W2SSe3 (Pmn21), +5.4% shear strain between [100] and [010]
functional: DFT-PBEsol
remark: doubtful: the k-points may have missed a band edge, or a crossing of bands
theoretical bandgap energy: 0.96 eV